YScTe₃ (P2₁/m, monoclinic) / PET-OMAD-S (machine-learned potential) (remark: without LO-TO splitting) / ω_max(Γ): 256 1/cm
Ir₂CuO₆ (P4₂/mnm, tetragonal) / SevenNet-l3i5 (machine-learned potential) (remark: without LO-TO splitting) / ω_max(Γ): 717 1/cm
Bi₂AsTe (R-3m, rhombohedral) / PET-OMat-S (machine-learned potential) (remark: without LO-TO splitting) / ω_max(Γ): 131 1/cm
Ag3Cu2Al3 (R3m) / EAM (force field) (remark: without LO-TO splitting) / ω_max(Γ): 294 1/cm
RhCo2Al4 (R-3m) / PET-OMat-S (machine-learned potential) (remark: without LO-TO splitting) / ω_max(Γ): 364 1/cm
CaLa₄Y (P4/mmm, tetragonal) / PBEsol (remark: without LO-TO splitting) / ω_max(Γ): 135 1/cm
PdNiGeSi (Pmn2₁, orthorhombic) / PET-OMat-S (machine-learned potential) (remark: without LO-TO splitting) / ω_max(Γ): 327 1/cm
Co4Pt3Ni (Immm) / EAM (force field) (remark: without LO-TO splitting) / ω_max(Γ): 264 1/cm
ScMoC2 (P63/mmc) / PET-MAD-S 1.6 (machine-learned potential) (remark: without LO-TO splitting) / ω_max(Γ): 728 1/cm
Ag₄Zn (C2/m, monoclinic) / AM05 (remark: without LO-TO splitting) / ω_max(Γ): 181 1/cm
Pt₅Al (P-62m, hexagonal) / PET-OMat-S (machine-learned potential) (remark: without LO-TO splitting) / ω_max(Γ): 193 1/cm
Ru₅Ni₃ (P3m1, trigonal) / SevenNet-l3i5 (machine-learned potential) (remark: without LO-TO splitting) / ω_max(Γ): 278 1/cm
BiSb₅SeTe₈ (Cm, monoclinic) / PET-MAD-S 1.6+D3(BJ) (machine-learned potential) (remark: without LO-TO splitting) / ω_max(Γ): 181 1/cm
SrCo2N2 (I4/mcm) / PBEsol (remark: without LO-TO splitting) / ω_max(Γ): 977 1/cm
TiCoSn (Pnma, orthorhombic) / SevenNet-l3i5 (machine-learned potential) (remark: without LO-TO splitting) / ω_max(Γ): 268 1/cm
VPd₃Cu₂ (P4/mmm, tetragonal) / PET-MAD-S 1.6 (machine-learned potential) (remark: without LO-TO splitting) / ω_max(Γ): 265 1/cm
TiW₆ (R-3, rhombohedral) / EAM (force field) (remark: without LO-TO splitting) / ω_max(Γ): 285 1/cm
In₂HfSiO₇ (Cm, monoclinic) / PBEsol (remark: without LO-TO splitting) / ω_max(Γ): 1011 1/cm
CoPtCu₄ (P-3m1, trigonal) / EAM (force field) (remark: without LO-TO splitting) / ω_max(Γ): 283 1/cm
Ti₅Ni₇ (P-3m1, trigonal) / PBEsol (remark: without LO-TO splitting) / ω_max(Γ): 390 1/cm
NiAu₆Cu₅ (Immm, orthorhombic) / PBEsol (remark: without LO-TO splitting) / ω_max(Γ): 212 1/cm
BiGaTeO₆ (P312, trigonal) / PBEsol (remark: without LO-TO splitting) / ω_max(Γ): 676 1/cm
MoCoGe₄ (Pmc2₁, orthorhombic) / PBEsol (remark: without LO-TO splitting) / ω_max(Γ): 288 1/cm
RaPbTeO₆ (P312, trigonal) / PET-MAD-S 1.6 (machine-learned potential) (remark: without LO-TO splitting) / ω_max(Γ): 637 1/cm
VWGeSi₃ (P4mm, tetragonal) / PBEsol (remark: without LO-TO splitting) / ω_max(Γ): 423 1/cm
Pb₆S₅Te (C2/m, monoclinic) / PBEsol (remark: without LO-TO splitting) / ω_max(Γ): 211 1/cm
Sr₃MgIn₂ (P4/mmm, tetragonal) / PBEsol (remark: without LO-TO splitting) / ω_max(Γ): 162 1/cm
Al₂SiTe (I-42d, tetragonal) / PET-OMAD-S (machine-learned potential) (remark: without LO-TO splitting) / ω_max(Γ): 469 1/cm
SrAgCu₂Sb₂ (P-3m1, trigonal) / PBEsol (remark: without LO-TO splitting) / ω_max(Γ): 176 1/cm
Cd₃ZnSTe₃ (R3m, rhombohedral) / MACE-MPA-0 (machine-learned potential) (remark: without LO-TO splitting) / ω_max(Γ): 249 1/cm
Cs2SnCl3Br (I4mm) / MACE-MPA-0 (machine-learned potential) (remark: without LO-TO splitting) / ω_max(Γ): 158 1/cm
BaFeRhP₂ (I-4m2, tetragonal) / PBEsol (remark: without LO-TO splitting) / ω_max(Γ): 405 1/cm